reduced-density amorphous InGaZnO4 (ρ = 5.24 g cm⁻³), O atom (bonded to 1 In and 2 Zn at 1.92 to 2.04 Å), defect-free, quenched sample 4; HSE06 on r2SCAN geometries (remark: such values missed their lab check; a learned potential made the glass; the sign means little, as η is near 1); electric quadrupole coupling constant C_Q of the O-17 nucleus -3.73 MHz